Calculated properties

## ScPdAl (P6$_3$/mmc)
r²SCAN results
average volume per atom: 17.3 Å3/atom